tarapacaite (potassium chromate), (0 1 0) slab, non-spin-polarized by r2SCAN+rVV10 → E_surf 0.42 J/m^2